DFT results

- bare C54-TiSi2(001), surface Ti atom (bonded to 8 Si, and to P of the adsorbate; level with the adsorbate-free surface's top heavy atom) beside intact adsorbed PH3, coverage 0.64 per nm²: RPBE ΔSCF on r2SCAN+rVV10 geometries (remark: its lab check passed, but had no case like this; the thin slab distorts; the surface is metastable, as it has a lower form; at best metastable, as a reacted form is lower) binding energy offset of the titanium 2p3/2 photoemission peak from the substrate's own peak 0.32 eV
- H-covered diamond(111), neutral Ge atom on C's site, simulation cell of area 0.88 nm²: r2SCAN+rVV10 mean length of the Ge atom's bonds to the host (in the top atomic layer) 1.84 Å, mean length of the Ge atom's bonds to the host (in the second atomic layer) 1.82 Å, mean length of the Ge atom's bonds to the host (in the third atomic layer) 1.79 Å, mean length of the Ge atom's bonds to the host (in the fourth atomic layer) 1.77 Å, mean length of the Ge atom's bonds to the host (in the eighth atomic layer) 1.76 Å
- low-density a-InGaZnO4 (ρ = 4.75 g/cm³), O atom (bonded to 1 In and 3 Zn; 3.67 Å from the defect) at an O vacancy holding one H (charge +1; as H on metal; the missing O was bonded to 2 Ga and 1 Zn; nearest metals Zn at 2.0 Å, Ga at 2.5 Å, Ga at 3.3 Å, In at 3.6 Å and In at 3.7 Å): LAK on r2SCAN geometries (remark: such values missed their lab check; a learned potential made the glass; includes a lasting rearrangement of the glass) ¹⁷O quadrupole coupling C_Q (eQV_zz/h) -2.91 MHz
- oxidation of the Ge–Si bond in the SiGe cluster model GeH(OH)2-SiH3 by H2O2 in aqueous solution, extra explicit H2O: 3, etchant: 1 mol/L, reaction type: multistep oxidation: ωB97M-V/C-PCM//B3LYP-D4 (remark: this method missed its lab check) Gibbs energy of the fourth intermediate relative to the separated reactants (with the bond broken and nothing in its place, 25 °C) 9.7 kJ/mol, Gibbs energy of the fifth transition state relative to the separated reactants (Ge-O forms, O-O breaks and 3 H transfers, 25 °C) 71.7 kJ/mol, G_rel of the product complex (25 °C, reference: infinitely separated reactants) -440.4 kJ/mol
- bare (110)-oriented molybdenum surface, surface Mo atom (bonded to 10 Mo, and to N of the adsorbate; level with the adsorbate-free surface's top heavy atom; one of 2 alike) beside reacted NF3 (split into N (on Mo) and 3 × F (on Mo)), coverage = 0.89/nm2: RPBE ΔSCF on r2SCAN+rVV10 geometries (remark: its lab check passed, but had no case like this; other products may be lower) Mo 3d5/2 BE (vs. EF, one-point calibration to experiment) 227.89 eV, binding energy offset of the molybdenum 3d5/2 photoemission peak from the substrate's own peak 0.00 eV
- isolated system of one neutral beryllium atom and one neutral tin atom, lowest state found, E(AB) − E(A) − E(B): scalar-relativistic Hartree-Fock (remark: not checked against measurements) pair potential V(r) at r = 0.4 Å 815.4 eV, pair potential V(r) at r = 0.45 Å 604.0 eV, pair potential V(r) at r = 0.5 Å 461.4 eV, pair potential V(r) at r = 0.6 Å 278.4 eV, pair potential V(r) at r = 0.7 Å 167.7 eV, pair potential V(r) at r = 0.8 Å 103.9 eV
- α-cristobalite SiO2(101) with a single-silanol density of 4.9 nm⁻², band of the twist of CH2 bonded to C and Si (mixed with the rock of CH3 bonded to C; the higher in wavenumber of 2 such; one mode per cell) at the reacting site after the step O-H* + Si(nPr)Cl3 → O-Si(nPr)Cl2* + HCl, simulation cell of 1.6 nm²: PBEsol (remark: not checked against measurements; the product may have lower forms) surface-normal component of the infrared intensity per cell 0.1 km/mol
- Langmuir–Hinshelwood step cyclo[CCH(O)CHCH2CHCH](a) + O(a) → cyclo[CCH(O)CHCHCHCH](a) + OH(a) over Ir(211): harmonic transition-state theory on r2SCAN+rVV10//rev-vdW-DF2 (remark: the same calculation in rev-vdW-DF2 missed its lab check on barriers) base-10 logarithm of the per-site forward rate constant in s⁻¹ at 200 °C and unit coverages -0.7, base-10 logarithm of the per-site forward rate constant in s⁻¹ at 300 °C and unit coverages 1.8, base-10 logarithm of the per-site forward rate constant in s⁻¹ at 400 °C and unit coverages 3.5, log10 of the reverse rate constant in s⁻¹ at 300 °C, per site at unit coverages 0.4
- aqueous [Ru(C9H6NO)(H2O)4]²⁺, octahedral, doublet, ligand bound by 1 phenolic O and 1 ring N; ligand, in any protonation state: 8-hydroxyquinolinate: ωB97M-V/SMD//B3LYP-D4 with no outer waters IAO partial charge of Ru 1.32 e, intrinsic atomic orbital charge on the 8-hydroxyquinolinate ligand -0.18 e, mean IAO partial charge on the H₂O ligands 0.22 e, most positive IAO partial charge among the hydrogen atoms 0.453 e, integrated spin density on Ru 0.85
- gas-phase dissociation TeH(NHMe) → Te(NHMe) + H: PBE0-D3(BJ)//ωB97X-D3(BJ) (remark: not checked against measurements) BDE at 0 K 2.46 eV
- beta-Si3N4 in P63/m, Y on Si's site, net spin 2 μB at charge +1 and 1 μB at charge 0: HISS (remark: it has rearranged away from the named sites; such values missed their lab check) Eem^vert (e⁻ capture, initial q = +1) 4.82 eV, vertical absorption energy for exciting a valence band electron to the defect at charge +1 1.80 eV
- indium(III) phosphide in F-43m, Ti_In at the (111) intrinsic stacking fault, q = +1: PBEsol on rescaled r2SCAN geometries (VASP) (remark: not checked against measurements; uncertain by about 0.005 eV from the potential step across the fault) dopant segregation energy at the site closest to the fault plane, taken from the side of the polar fault with the lower dopant energy, negative values meaning segregation is favored -0.036 eV
- Ni_Mo defect in a free-standing 2H-MoTe2 monolayer: rev-vdW-DF2 preferred charge state when the Fermi level lies at the middle of the band gap 0.00 e
- amorphous gallium-zinc oxide (1:5 Ga:Zn), O atom (neighbours Ga at 1.88 Å (which has 4 O), Zn at 2.01 Å (4 O), Zn at 2.06 Å (4 O), Zn at 2.17 Å (4 O)), non-defective cell, melt-quench realization 1: HSE06 ΔSCF on r2SCAN geometries (remark: not checked against measurements; a learned potential made the glass) O 1s binding energy relative to the average for oxygen in the defect-free film -0.01 eV
- N in place of O in the a-Ta2O5 stack between TiN(001) electrodes, with an added 5.2 O/nm², distance to the outermost electrode plane 2.0 Å, interface 1, neighbours: 1 Ta, 1 Ti, sheet density 8.6×10¹³ cm⁻²: LAK (remark: one site in one model) ΔN_Bader of the electrode due to the defect (positive for electrons gained) -0.21, net atomic charge of N from Bader analysis -1.35 e
- reaction 9/2 Mo3Si(s) + Mo(PF3)6(g) → 17/4 Mo3P(s) + 7/4 MoP(s) + 9/2 SiF4(g): RPBE//rev-vdW-DF2 (remark: this method missed its lab check, putting depositions too far uphill) reaction energy from total electronic energies -14.39 eV, free energy change of the reaction at 200 °C, 1 bar of each gas -17.03 eV, free energy change of the reaction at 300 °C, 1 bar of each gas -17.53 eV, free energy change of the reaction at 400 °C, 1 bar of each gas -18.02 eV
- CHC/Co(0001), A = 0.85 nm²: optB88-vdW//rev-vdW-DF2 (remark: not checked against measurements; the surface itself rearranges) E_f per adsorbate at 9.4 nm⁻² (average, referenced to CH4(g) and H2(g)) 3.32 eV
- defect complex of an oxygen vacancy and an added fluorine atom near the a-Al2O3/a-SiO2 heterointerface, depth in a-Al2O3 = 0.6 Å, relative to interface 1: r2SCAN (remark: one site in one model; includes a wider rearrangement of the stack; not checked against measurements) E_bind (> 0 if bound) relative to interstitial F 4.7 Å into amorphous SiO2, EF at CBM (a-Al2O3) 0.74 eV
- 0.25 ML O(hcp)/Ru(0001)-(2×2), F atom (bonded to Ta, and to Ru of the surface) of intact adsorbed TaF5, coverage = 0.99/nm2: r2SCAN+rVV10 bond length d(F-Ta) 2.01 Å, bond length between adsorbate F and surface Ru 2.22 Å, perpendicular height above the outermost heavy atom of the adsorbate-free substrate 1.0 Å
- initially clean monoclinic HfO2(-111) with 1.5 HCl per nm² adsorbed, cell area 1.31 nm²: rev-vdW-DF2//r2SCAN+rVV10 surface-modification-induced change in vacuum level relative to the electrostatic potential at the slab center 0.06 eV
- reaction Cu(iPr-amd)* → Cu* + iPr-amd* on Al-terminated θ-CuAl2(001), iPr-amd: N,N'-diisopropylacetamidinate: RPBE//rev-vdW-DF2 (remark: this method puts whole depositions too far uphill; the surface itself rearranges) surface reaction energy ΔE, each adsorbate in its own cell 0.02 eV
- the gas-phase dissociative ionization e⁻ + iPrCp → C5H4⁺ (SMILES [C]1C=CC=C1) + iPr + 2 e⁻, parent molecule: isopropylcyclopentadienyl radical: B2GP-PLYP-D3(BJ)//ωB97X-D3(BJ) (remark: not checked against measurements) 0 K thermochemical limit for the reaction 12.73 eV
- gaseous GaCl3(NH3), name: amminetrichlorogallium: ωB97M-V//ωB97X-D3(BJ) ΔE for cation relaxation from the neutral equilibrium structure -0.84 eV, energy of the optimised anion (weakly bound fragments) relative to the anion at the neutral geometry -0.76 eV
- bare W(110) against SiOCH (modelled by methylated amorphous SiO2 with 2.8 Si-CH3 and 1.4 OH per nm²), initial uptake of pentakis(dimethylamido)tantalum after the inhibitor acetylacetone (enol) (100 Pa; a full layer wherever it stays), at 10 Pa precursor: transition-state theory on r2SCAN+rVV10 (no better than guessing on published processes) (remark: this method missed its lab check on sticking probabilities; first steps on ideal surfaces, not a film's selectivity; one patch of a glass that a learned potential made; the slab may have a lower form; this approach missed its lab check on selectivity; uptake on W(110) may be too low) log10[uptake rate on W(110) / uptake rate on SiOCH] at 150 °C -60.2, log10[uptake rate on W(110) / uptake rate on SiOCH] at 250 °C -50.6, log10[uptake rate on W(110) / uptake rate on SiOCH] at 350 °C -44.1
- bare Cu(111), tricarbonyl(trimethylenemethane)ruthenium adsorbed on a full inhibitor layer of iodoethane (bound by EtI → C2H5* + I*; 2.7 per nm²), less one molecule per cell,, 1.48 nm² cell, gas at 10 Pa: transition-state theory on optB88-vdW//r2SCAN+rVV10 (remark: not checked against measurements; with estimated vibrations) log10(equilibrium coverage) of the molecularly adsorbed species at 250 °C, as a fraction of sites and with reactions neglected -6.4
- gas-phase reaction Al(vinyl)Cl2 → AlCl2 + vinyl: PBE0-D3(BJ) (remark: not checked against measurements) enthalpy of bond dissociation at 298 K 367.1 kJ/mol, molar reaction entropy Δ_rS_m at 298 K and 1 bar 170 J/(mol K)
- gallium(III) nitride, vacancy–fluorine defect pair (v_Ga–F_N), spin state with total moment 2 μB for defect charge +1 and 1 μB for defect charge 0: HISS (remark: the spin is unsure) ΔQ in the one-dimensional configuration coordinate diagram (+1/0) 1.84 amu^½ Å, largest atom displacement on changing charge state, +1/0 0.12 Å
- single Ir atom on freestanding monolayer 1H-WSe2 with a V_W defect: r2SCAN+rVV10 (remark: this method missed its lab check) maximum binding energy over all sites, relative to the free atom (positive = bound) 9.84 eV, ΔETS for atom permeation, referenced to the gas-phase atom -5.31 eV, energy change on moving one Ir atom from the bulk to its most stable site -2.25 eV, energy at the through-sheet saddle point with respect to bulk iridium 2.27 eV, most favorable site energy, adatom on the perfect sheet as reference -7.29 eV, transition-state energy for passing through the sheet, relative to an adatom on the pristine sheet -2.76 eV
- borophosphosilicate glass with a 3:2:14 molar ratio of boron to phosphorus to silicon (model composition Si28B6P4O75), reaction P=O + H2O → P(OH)-OH of one molecule with one P=O bond, minimum over the sampled bonds of this type: r2SCAN+rVV10 (remark: barely checked against measurements; the glass is a bond-switching model; probably about 0.2 eV too low, to judge by coupled cluster on molecules; a higher saddle may lie on the way) TS energy (relative to the isolated molecule and bare glass) 0.33 eV
- W (110), bare, reaction C2H3O2* + H2 → AcOH + H* at a full inhibitor layer of acetic acid (bound by AcOH → C2H3O2* + ½ H2; 7.4 per nm²), supercell area of 1.48 nm²: rev-vdW-DF2//r2SCAN+rVV10 (remark: r2SCAN+rVV10 missed its lab check on layers' densities and losses) transition-state energy relative to the adsorbed state 1.71 eV, energy of the transition state with respect to the separated reactants 1.67 eV, largest barrier from a minimum on the path itself 1.61 eV, ΔEr for forming the adsorbed products from the non-interacting reactants 0.97 eV, ΔE, separated reactants → separated products 1.60 eV, product desorption energy 0.62 eV
- W2N in I41/amd, randomly placed O atoms on N sites, 12.0 per 100 lattice sites, or 36% of the N sites, atoms at rest, averaged over directions: PBEsol + Kubo-Greenwood (remark: not checked against measurements) ρ_res 41.2 uOhm cm, ρ_res/c (c = defect concentration) 3.4 μΩ cm per % of sites
- cubic cadmium(II) sulfide in F-43m, molybdenum in an interstitial position (Mo_i): HSE06 closest molybdenum–sulfur distance, charge state +4 2.31 Å, closest molybdenum–sulfur distance, charge state +3 2.63 Å, closest molybdenum–sulfur distance, charge state +2 2.61 Å, closest molybdenum–sulfur distance, charge state +1 2.49 Å